SrSbS2I (P21/m), (110) surface, 8.4 Å film
functional: DFT-PBEsol
electron affinity χ: 3.94 eV

alpha-MoB2 (P6/mmm, no. 191), Cu atom occupying a Mo lattice site, 25% Cu-doped
functional: AM05
N(E) within ~0.4 eV of EF: 0.435 states/eV per atom

VNi5 (Cmmm), (100) surface, 3.5 Å film
functional: DFT-PBEsol
WF: 4.98 eV

Y3MnAl3SiGe (P-6)
functional: DFT-HSE06
net magnetic moment μ: 0.34 Bohr magnetons per atom

CdZn3STe3 (Pm)
functional: mBJ
calculated width of the largest electronic gap close to EF: 1.944 eV
calculated gap between the highest occupied and lowest unoccupied levels: 1.944 eV

Sn3GeSSe7 (P3m1, no. 156), neutral Se vacancy (site 3 of 7), supercell size: 48 atoms, reference: pure elements
functional: optB88-vdW
remark: doubtful: it includes the strain energy of another functional's geometry
formation enthalpy: 0.44 eV

CsNaTe(100) (P4/nmm, no. 129), film 10.5 angstroms in thickness
functional: r2SCAN+D4
electron affinity χ: 1.40 eV

Hf3Zr3TaN8 (R-3m), neutral N vacancy (5-fold site), 30-atom cell, from the pure elements
functional: DFT-r2SCAN
formation enthalpy: 3.48 eV

Sc8CAs3S3 (R-3m, no. 166), P atom occupying an As lattice site, 1-in-6 replacement
functional: DFT-HSE06
remark: doubtful: it includes the strain energy of another functional's geometry
substitution energy E_sub: -0.41 eV

RhCoPt2 (R-3m), (11-20) surface, 5.4 Å film
functional: DFT-HSE06
remark: doubtful: it includes the strain energy of another functional's geometry
γ_surf: 1.98 J m⁻²

Sr4Au3Bi (I4/mmm, no. 139), Ag atom occupying an Au lattice site (site 1 of 2), 1-in-15 replacement
functional: optB88-vdW
remark: doubtful: it includes the strain energy of another functional's geometry
substitution energy E_sub: 0.89 eV

FrCdP (P4/nmm), (100) surface, 9.0 Å film
functional: N12-SX
ionization potential (IP): 3.01 eV

TiW7 (P4/mmm, no. 123), Hf atom occupying a Ti lattice site, 1-in-4 replacement
functional: PBEsol+DMFT
maximum dynamically screened moment of a d shell in the paramagnetic state: 0.056 Bohr magnetons
highest instantaneous on-site magnetic moment of the d electrons: 1.581 Bohr magnetons

Mn2Co2SiGe(11-20) (P-6m2, no. 187), film 7.9 angstroms in thickness
functional: DFT-PBEsol
⟨dNN⟩: 2.350 Å
extent of the slab's atomic coordinates along the surface normal: 6.430 Å
shortest interatomic contact: 2.239 Å

KMgAuSe2 (P2/c, no. 13), neutral K vacancy, supercell size: 30 atoms, reference: pure elements
functional: MACE-MPA-0 (machine-learned potential)
formation enthalpy: 1.95 eV

MgAlB4 (P6/mmm), Sn substituting for Mg, 1 in 4
functional: MS-B86bl
remark: doubtful
substitution energy E_sub: 2.65 eV

La3Ga3Al8 (Immm), Sn substituting for Ga (10-fold site), 1 in 9
functional: DFT-r2SCAN
remark: doubtful: it includes the strain energy of another functional's geometry
substitution energy E_sub: 0.46 eV

Ca2IrCuN (P4/mmm), neutral Ca vacancy, 30-atom cell, from the pure elements
functional: SG4
remark: doubtful: it includes the strain energy of another functional's geometry
formation enthalpy: 2.60 eV

Hf4NbC2N3 (I4mm), (110) surface, 9.0 Å film
functional: DFT-HSE06
calculated band gap: 0.00 eV

WCrB (Pnma, no. 62)
functional: rMGGAC
N(E) within ~0.4 eV of EF: 0.608 states/eV per atom

Li2OsCl6 (R-3, no. 148), Al atom occupying an Os lattice site, 1-in-4 replacement
functional: DFT-r2SCAN
remark: doubtful: it includes the strain energy of another functional's geometry
substitution energy E_sub: -4.77 eV

TaPd2Cu (P4/mmm, no. 123)
functional: DFT (LDA)
calculated band gap: 0.00 eV

MnIn2S2Se2 (Cm), Cu substituting for Mn, 1 in 4
functional: DFT-PBEsol
lattice constant a: 6.848 Å
unit-cell edge length b: 3.961 Å
c-axis length: 12.36 Å
average of the 5 shortest interatomic distances from the doping site: 2.482 Å
per-atom volume change ΔV/V0: -0.697 %

ScVAu4 (P4/mmm, no. 123), Zn atom occupying an Au lattice site (next to 5 Au, 4 Sc and 1 V), 1-in-16 replacement
functional: DFT-HSE06
highest spin moment of any atom: 2.470 Bohr magnetons

BaMnAs2O8(110) (C2/m, no. 12), film 8.9 angstroms in thickness
functional: DFT-PBEsol
remark: not the ground state
ionization potential (IP): 5.89 eV

Ru5NiPt2 (C2/m, no. 12)
functional: SOGGA11
remark: doubtful: it includes the strain energy of another functional's geometry
E_mix (ref. Ru5Pt3 and Ru5Ni3, both C2/m): 0.626 meV atom⁻¹

RuRh3(100) (I4/mmm, no. 139), film 7.5 angstroms in thickness
functional: DFT-r2SCAN
N(E) within ~0.2 eV of EF: 1.731 states/eV per atom

Zn3In2Ge3N8 (Cmm2, no. 35)
functional: DFT-PBEsol
N(E) within ~0.4 eV of EF: 0.088 states/eV per atom

NbV3N5 (Cm, no. 8)
functional: PET-MAD-S 1.6 (machine-learned potential)
bulk modulus B0: 160 GPa

SnGe2Te3 (P3m1, no. 156), neutral Ge vacancy (site 2 of 2), supercell size: 24 atoms, reference: pure elements
functional: DFT-PBEsol
remark: doubtful: it includes the strain energy of another functional's geometry
formation enthalpy: 0.56 eV

Pt2Ni(001) (I4_1/amd, no. 141), film 17.1 angstroms in thickness
functional: vdW-DF-C09
N(E) within ~0.2 eV of EF: 1.643 states/eV per atom
spin polarization around the Fermi energy: -44.01 %
highest spin moment of any atom: 0.814 Bohr magnetons

ordered ReSe0.5Te1.5 (P-1, no. 2)
functional: r2SCAN+rVV10
remark: doubtful: it includes the strain energy of another functional's geometry
formation energy from the elements: -0.20 eV atom⁻¹